| crystal | case | method | remark | result |
|---|---|---|---|---|
| the gas-phase ligand exchange Sc(C2H5)Br2 + Zn(C2H5)2 → Sc(C2H5)2Br + Zn(C2H5)Br | - | ωB97X-D3(BJ) | - | interatomic distance R(Sc-C) of the newly created bond in the first product 2.14 Å; Mayer bond order (MBO) of the newly formed Sc–C bond in the first product 0.98; Hirshfeld charge of Sc in the first product 0.52 e; newly formed Zn–Br bond distance in product 2 2.24 Å; Mayer's bond order for the new zinc-bromine bond in the second-listed product 1.04; Hirshfeld charge on Zn in the second product 0.48 e |
| am-HfO2 with a surface OH concentration of 6.7 per nm² | surface Hf atom (bonded to 6 O, and to N of the adsorbate; 3.2 Å below the adsorbate-free surface's top heavy atom) beside intact adsorbed SiH3(NEt2), 0.84 nm⁻² coverage | r²SCAN on r²SCAN+rVV10 geometries | one small patch, and a learned potential made the glass | Q_Bader of Hf (ground state) 2.62 e; atoms-in-molecules (AIM) charge on Hf with the core vacancy present and its charge counted 2.75 e |
| TiN(001)/amorphous SiO2/TiN(001) with an excess of 1.7 O atoms nm⁻² | Si atom (bonded to 2 O at 1.66 to 1.75 Å, 1 N at 1.90 Å and 1 Ti at 2.57 Å; 3.4 Å from the defect's centre; 2.0 Å into the amorphous SiO2 from the electrode's outer plane) at F on O's site (2.0 Å into the amorphous SiO2 from the electrode's outer plane) in a stack | r²SCAN ΔSCF | atoms' shifts narrowly missed their lab check; one small model of the interface; the frozen core made Si's shifts 12% too large in test molecules | defect-induced shift in the Si 2p binding energy of the same atom -1.70 eV |
| amorphous In-Ga-Zn-O (In:Ga:Zn = 3:2:1) | O atom (bonded to 3 In and 1 Ga; 2.71 Å from the defect) at an O vacancy holding one H (charge +1; as H on metal; the missing O was bonded to 2 In and 1 Ga; nearest metals In at 1.9 Å, In at 2.1 Å, Ga at 2.7 Å, Ga at 3.1 Å and Ga at 3.4 Å) | HSE06 on r²SCAN geometries | such values missed their lab check; a learned potential made the glass; the sign means little, as η is near 1 | C_Q(¹⁷O) -1.19 MHz |
| chlorine-covered germanium (001) 2×1 surface | neutral Bi atom on Ge's site, slab model with a 1.28 nm² lateral cell | r²SCAN+rVV10 | this method missed its lab check; includes a rearrangement of the surface; other bonds change too; the dopant has lost some of that site's bonds | segregation energy from the ninth to the top atomic layer, negative if favourable -0.85 eV |
| decomposition of IrCl(CO)* to IrCl* + CO* on I-covered Al/Ir-terminated IrAl(110) at 4.9 I/nm² | slab area 1.02 × 10⁻¹⁴ cm² per cell | harmonic transition-state theory on r²SCAN+rVV10//rev-vdW-DF2 | the same calculation in rev-vdW-DF2 missed its lab check on clean surfaces' barriers | decadic logarithm of the forward rate coefficient in s⁻¹ at 200 °C -6.4; decadic logarithm of the forward rate coefficient in s⁻¹ at 300 °C -3.0; decadic logarithm of the forward rate coefficient in s⁻¹ at 400 °C -0.6; log10 of the reverse rate constant in s⁻¹ at 300 °C, per site at unit coverages -6.1 |
| gas-phase reaction Ru(C2H5)Cp(CO)2 + SiH3NHSiH3 → Ru(N(SiH3)2)Cp(CO)2 + C2H6 | second reactant: a molecular model of an imide bridge; surface modeled: silicon nitride | r²SCAN-D4//ωB97X-D3(BJ) | not checked against measurements; one step's saddle wasn't found in DFT | singlet TS enthalpy at 298 K with respect to the isolated reactants (step 1 of 2) 188.8 kJ/mol |
| amorphous In-Zn oxide (In:Zn = 1:1) | In atom (bonded to 5 O; 3.49 Å from the defect) at an O vacancy with one H 4.2 Å away (charge +1; as H on metal; the missing O was bonded to 3 In and 1 Zn; the metals nearest to the vacant site are In at 2.0 Å, In at 2.3 Å, In at 2.5 Å, Zn at 2.6 Å and Zn at 2.6 Å) | HSE06 on r²SCAN geometries | such values missed their lab check, which had only other elements; a learned potential made the glass | C_Q(¹¹⁵In) -173 MHz |